Calculations on IrTi2Zr (space group Ama2) with PBEsol yield an enthalpy of formation of -0.50 eV per atom. With BEEF-vdW, we obtain for InNi2Sn3 (space group P42/mcm) a DOS near EF (about ±0.4 eV) of 0.372 states/eV per atom. Calculations on Hf3MnRu2 (space group P4/mmm) with r²SCAN yield a DOS near EF (about ±0.4 eV) of 0.504 states/eV per atom, a spin polarization P close to the Fermi level of -35.81 % and a largest atomic spin magnetic moment of 0.464 Bohr magnetons. Calculations on the (100) surface plane of MoNi5 (space group Cmmm) (3.6 Å thin film) with HSE06 yield a DOS near EF (about ±0.2 eV) of 0.806 states/eV per atom. With HSE06, we obtain for D0c AlPt3 a DOS near EF (about ±0.4 eV) of 0.389 states/eV per atom. Calculations on In3Ru2Sc3 (space group P31m) with PBEsol yield a DOS near EF (about ±0.4 eV) of 0.701 states/eV per atom. Calculations on NbMoWPt2Si6 (space group Cm) with HSE06 yield an enthalpy of formation of -0.35 eV per atom. With r²SCAN, we obtain for the (010) surface plane of CuO3V (space group Cm) (11.0 Å thin film) an EA of 4.62 eV. With r²SCAN-L, we obtain for a freestanding sheet of ordered PtS0.75Se1.25 (space group Pm) (layer count 1) (remark: doubtful) an E_vac − E_VBM of 5.84 eV. With LDA, we obtain for AlPt8 (space group I4/mmm) a DOS near EF (about ±0.2 eV) of 0.922 states/eV per atom. Calculations on ilmenite-type O3TiZn (space group R-3) with HISS yield a calculated Eg (direct) of 5.658 eV. In the lab, it shows a band gap of 3.1 eV. With SevenNet-0 (machine-learned potential), we obtain for B3C5Ce3U (space group Pmm2) (remark: doubtful: the cell and its end members may not have kept one structure) an energy relative to the composition-weighted average of U4B3C5 and Ce4B3C5 in their Pmm2 forms of 27.32 meV atom⁻¹. Calculations on V_Na[0] in H4Na2Pd (space group I4/mmm) (calculated in a cell of 28 atoms) with MS1 yield a net spin magnetisation per cell of 1 Bohr magnetons and a largest atomic spin magnetic moment of 0.210 Bohr magnetons. Calculations on the (010) surface plane of Ag4AlAu (space group Cmmm) (6.3 Å thin film) with PBEsol yield an E_surf of 1.21 J/m². With HSE12s, we obtain for Ni_Cr in CrMn3Mo2 (space group R-3m) (1 in every 4 substituted) (remark: doubtful: the cells may be in different spin or electronic states, so their differences needn't come from the stated change) a DOS near EF (about ±0.4 eV) of 0.694 states/eV per atom. With PBEsol, we obtain for Be6Hg2MgTe12Zn3 (space group Cm) (remark: doubtful) an electron effective mass of 0.36 m_e. With HSE06, we obtain for the (100) surface plane of Nb3Rh7 (space group C2/m) (20.6 Å thin film) a calculated E_gap of 0.00 eV. With BEEF-vdW, we obtain for the (110) surface plane of AlIn2Zr3 (space group P4/mmm) (6.5 Å thin film) a vacuum work function of 3.98 eV. Calculations on Mg2ZnNiO4 (space group Cmmm) with r²SCANh (remark: not the ground state) yield a magnetic moment per atom of 0.25 μB/atom. Calculations on the (100) surface plane of BaBiFS2 (space group P4/nmm) (10.5 Å thin film) with HSE06 yield a calculated E_gap of 0.30 eV. With r²SCAN, we obtain for a neutral Ta vacancy (site 1 of 2) in HfTa4VC4 (space group R-3m) (40-atom cell) a DOS near EF (about ±0.4 eV) of 0.354 states/eV per atom. With HSE06, we obtain for a sheet of AgCrP2S6 (space group P2/c) (1 layer) (remark: not the ground state) a largest atomic spin magnetic moment of 2.978 Bohr magnetons. With v2-sregTM, we obtain for the (110) surface plane of NiRh3 (space group Pmmm) (6.5 Å thin film) a DOS near EF (about ±0.2 eV) of 1.586 states/eV per atom, a spin polarization P close to the Fermi level of 3.71 % and a largest atomic spin magnetic moment of 0.837 Bohr magnetons. Calculations on Cu3Ir2Ru3 (space group P-3m1) with r²SCAN yield an a-axis length of 5.361 Å, a lattice constant c of 8.494 Å, a ρ_calc of 13.79 g/cm³, a mean nearest-neighbor separation of 2.589 Å and an average distance between Ir and its 12 nearest neighbours of 2.661 Å. Calculations on Pd_Nb in 2H-NbSe2 (1 in every 8 substituted) with HSE06+D3(BJ) (remark: doubtful: the cells may differ in a second way, such as a distortion that only some of them made, so their differences needn't come from the stated change) yield a DOS near EF (about ±0.4 eV) of 0.319 states/eV per atom. With HISS, we obtain for a neutral Ga-on-B antisite in a sheet of GaBNP (32-atom cell) an E_vac − E_VBM of 6.14 eV. With r²SCAN, we obtain for the (010) surface of TiIr5 (space group Cmmm) (11.6 Å film) an E_surf of 2.82 J/m². Calculations on Sn_Ga (site 2 of 3) in AlGa5Sb6 (space group Pmm2) (1 in every 10 substituted) with r²SCAN+D3(BJ)-ATM (remark: doubtful) yield an energy of substitution of 1.07 eV. Calculations on the (101) surface plane of AlSc5Zn4 (space group P4/mmm) (13.0 Å thin film) with PBEsol yield a calculated E_gap of 0.00 eV. Calculations on the (001) surface of ZrIr (space group Cmcm) (8.6 Å film) with PBEsol yield a calculated E_gap of 0.00 eV. With LDA, we obtain for At2Cd (space group R-3m) (remark: doubtful) a mh* (harmonic average over directions) of 0.748 m_e. Calculations on MgSc2Au2 (space group P4/mbm) with HSE06 (remark: doubtful: it includes the strain energy of another functional's geometry) yield an enthalpy of formation of -0.73 eV per atom.